DFT results

formula & space group & case & method & remark & result & expt. \\
\hline
Hf$_{3}$TiS$_{2}$Se$_{6}$ & No. 156 & neutral native S interstitial (S$_{i}$), 48-atom cell, μ$_{i}$ = μ$_{i}$(pure element) & rVV10 & - & defect formation energy 2.30 eV & - \\
PdAu2Al6 & Immm & (100) surface, 4.2 Å film & r2SCAN+SOC & - & electronic DOS in a window of about ±0.2 eV centered on the Fermi energy 0.537 states/eV per atom & - \\
Si2GeSn & Fmm2 & - & mTASK & - & calculated direct gap E$_{g}$,dir 0.924 eV & - \\
RuNi$_{6}$Zn & No. 123 & - & PBEsol+DMFT & - & largest lasting magnetic moment of any d shell in the paramagnetic regime 0.412 Bohr magnetons; largest instantaneous d-electron local moment 1.564 Bohr magnetons & - \\
In$_{2}$Sn$_{5}$ & No. 71 & - & r²SCAN & - & unit cell dimension a 3.403 Å; lattice parameter b 4.557 Å; lattice parameter c 25.05 Å; calculated density 7.038 g/cm³; average nearest-neighbor distance ⟨d$_{NN}$⟩ 3.202 Å; closest atom–atom distance 3.140 Å & - \\
B20 NiSi & - & substitutional C on the Si site (C$_{Si}$), substituted fraction x = 1/16 & HSE & - & electronic DOS in a window of about ±0.4 eV centered on the Fermi energy 0.198 states/eV per atom & - \\
In$_{4}$AlAsSb$_{4}$ & No. 44 & (010)-oriented surface, d$_{slab}$ = 9.0 Å & r²SCAN & - & surface energy γ 0.49 J/m2 & - \\
Ba5Nb4O15 & P-3m1 & - & HSE & - & calculated maximum bandgap in the neighbourhood of the Fermi energy 4.153 eV; calculated ε(lowest unoccupied) − ε(highest occupied) 4.153 eV & band gap 3.85 eV (layered perovskite) \\
TiCl$_{2}$ & No. 42 & sheet, 4-layer-thick film & r²SCAN & - & electron affinity χ 3.35 eV & - \\
WSi$_{7}$GeC$_{7}$ & No. 8 & intermediate pair & GGA-PBEsol & doubtful: the cells may differ in a second way, such as a distortion that only some of them made, so their differences needn't come from the stated change & defect–defect interaction energy (negative if attractive) -1.351 eV & - \\
CsRb$_{7}$As$_{2}$I$_{2}$ & No. 6 & - & r²SCAN & - & calculated density 2.953 g/cm³; average nearest-neighbor distance ⟨d$_{NN}$⟩ 3.499 Å; unit cell dimension a 10.40 Å; lattice parameter b 6.137 Å; lattice parameter c 10.63 Å; interaxial angle β in the conventional cell 109.9 deg & - \\
ZnGa$_{3}$Al$_{12}$ & No. 123 & neutral missing Al atom (v$_{Al}$) (site 4 of 5), 32-atom cell, μ$_{i}$ = μ$_{i}$(pure element) & r2SCAN+SOC & doubtful & defect formation energy 0.25 eV & - \\
Zn$_{6}$S$_{2}$Se$_{3}$Te & No. 8 & - & r²SCAN & - & unit cell dimension a 13.24 Å; lattice parameter b 4.000 Å; lattice parameter c 11.26 Å & - \\
Fe$_{2}$Co$_{3}$Ni$_{4}$ & No. 12 & - & GGA-PBEsol & - & wavenumber of the lowest-lying optical phonon at the Brillouin zone centre (negative if imaginary) 172.1 cm⁻¹ & - \\
Ba2LaRuO6 & R-3, rhombohedral & N_O, 1 in 18 & GGA-PBEsol & not the ground state & net spin magnetic moment per cell 6 Bohr magnetons; largest single-site spin moment (m$_{max}$) 1.632 Bohr magnetons & - \\
Sc$_{2}$GaAlAs$_{4}$ & No. 38 & - & GGA-PBEsol & - & conduction-band effective mass 0.40 m_0 & - \\
Sn$_{2}$Si$_{3}$C$_{2}$Ge$_{3}$ & No. 119 & (100)-oriented surface, d$_{slab}$ = 7.5 Å & GGA-PBEsol & doubtful: the cells may differ in a second way, such as a distortion that only some of them made, so their differences needn't come from the stated change & WF 4.76 eV & - \\
Ba2GeNAs & P21/m & neutral H interstitial, 40-atom cell, from the pure elements & GGA-PBEsol & - & defect formation energy 0.02 eV & - \\
Ba$_{2}$Mg$_{2}$Ga & No. 15 & (001)-oriented surface, d$_{slab}$ = 11.2 Å & HSE & - & calculated VBM–CBM gap 0.00 eV & - \\
wurtzite InN & P63mc & Mn substituting for In, 1 in 18 & GGA-PBEsol & - & substitution energy 0.65 eV & - \\
La$_{3}$Ni$_{7}$Cu$_{2}$ & No. 12 & - & r2SCAN+rVV10 & - & atomic volume 15.1 Å3/atom & - \\
HfTiInAl & No. 99 & substitutional Nb on the Hf site (Nb$_{Hf}$), substituted fraction x = 1/8 & r²SCAN & - & electronic DOS in a window of about ±0.4 eV centered on the Fermi energy 0.674 states/eV per atom & - \\
YC$_{3}$O$_{6}$H$_{3}$ & No. 160 & substitutional N on the O site (N$_{O}$) (2-fold site), substituted fraction x = 1/12 & r²SCAN & - & calculated maximum bandgap in the neighbourhood of the Fermi energy 2.118 eV; calculated ε(lowest unoccupied) − ε(highest occupied) 2.118 eV & - \\
Sc$_{2}$S$_{3}$ & No. 70 & (010)-oriented surface, d$_{slab}$ = 5.1 Å & vdW-DF3-opt1 & - & ionization energy 5.92 eV & - \\